DFT results

| compound | symmetry | system | theory | remark | result |
|---|---|---|---|---|---|
| Cs2Sn2O5 | C2/m | - | mBJ | doubtful | directionally averaged hole effective mass (harmonic mean) 7.180 m_e |
| chalcopyrite lithium gallium telluride | No. 122 | - | DFT-PBEsol | - | directionally averaged hole effective mass (harmonic mean) 0.332 m_e |
| SnB2Te4 | I422 | - | DFT-PBEsol | - | directionally averaged hole effective mass (harmonic mean) 0.300 m_e |
| MgZn6Se5Te2 | R3m | -0.8% biaxial strain in the (0001) plane | DFT (r2SCAN) | - | directionally averaged hole effective mass (harmonic mean) 0.386 m_e; strain energy E_s 1.229 meV per atom; mean in-plane stress σ_∥ (positive = tensile) -0.932 GPa |